DFT results

compound  method  remark  barrier to pass through the sheet from its deepest site [eV]
single Sb atom on freestanding pristine monolayer InSe  rev-vdW-DF2 on r²SCAN+rVV10 geometries  not checked against measurements; assumes that the spin changes freely  1.15
one Sc atom on free-standing monolayer 1H-MoTe2 with O in place of one Te of the upper face  r²SCAN+rVV10  not checked against measurements; the highest hop lies on one face, not in the crossing; at its deepest site the atom has taken the place of one Mo, which it pushed off  3.28